r²SCAN+U gives Sr3Fe2O6 [Imm2] (remark: the magnetic order is undecided) a maximum on-site magnetic moment of 3.71 μB, a magnetic polarization J of 0.62 T, an abs((N_↑ − N_↓)/(N_↑ + N_↓)) at EF of 100 % and a FM stabilisation energy against the most favourable competing order of 0.5 meV per magnetic atom.
DFT-r2SCAN predicts that NpAsSe [P21/m] has a maximum on-site magnetic moment of 3.68 μB, a magnetic polarization J of 0.00 T and an abs((N_↑ − N_↓)/(N_↑ + N_↓)) at EF of 0.0 %.
r²SCAN+U gives RbNiO3 [P63/mmc] a maximum on-site magnetic moment of 0.29 μB, a magnetic polarization J of 0.15 T, an abs((N_↑ − N_↓)/(N_↑ + N_↓)) at EF of 100 % and a FM stabilisation energy against the most favourable competing order of 5 meV per magnetic atom.
DFT-r2SCAN gives K2NiOsO6 [Fm-3m] a maximum on-site magnetic moment of 1.69 μB, a magnetic polarization J of 0.00 T and a FM stabilisation energy against the most favourable competing order of -48 meV per magnetic atom.
DFT-r2SCAN gives ThFeSi [P4/nmm] a maximum on-site magnetic moment of 0.95 μB and an abs((N_↑ − N_↓)/(N_↑ + N_↓)) at EF of 0.0 %.
r²SCAN+U predicts that Cs2CoO3 [C2/m] has a maximum on-site magnetic moment of 2.84 μB, a magnetic polarization J of 0.00 T and a FM stabilisation energy against the most favourable competing order of -289.4 meV per magnetic atom.
r²SCAN+U gives CrGeO4 [I41/a] (remark: the magnetic order is undecided) a maximum on-site magnetic moment of 1.82 μB and a magnetic polarization J of 0.41 T.
r²SCAN+U predicts that Sr2CoSbO6 [P-1] has a maximum on-site magnetic moment of 2.98 μB, a magnetic polarization J of 0.00 T and a FM stabilisation energy against the most favourable competing order of -51 meV per magnetic atom.
r²SCAN+rVV10 gives Cs5V2As4 [I222] (remark: the magnetic order is undecided) a maximum on-site magnetic moment of 1.72 μB, a magnetic polarization J of 0.08 T and a FM stabilisation energy against the most favourable competing order of 2 meV per magnetic atom.
r²SCAN+rVV10 predicts that Na2PdF4 [I4/mmm] has a maximum on-site magnetic moment of 0.07 μB.
r²SCAN+U gives Na5Co7F24 [P-1] a maximum on-site magnetic moment of 3.08 μB, a magnetic polarization J of 0.53 T and a FM stabilisation energy against the most favourable competing order of -11.9 meV per magnetic atom.
DFT-PBE predicts that Gd3AuO6 [P-1] has a maximum on-site magnetic moment of 6.79 μB, a magnetic polarization J of 0.00 T and a FM stabilisation energy against the most favourable competing order of -5 meV per magnetic atom.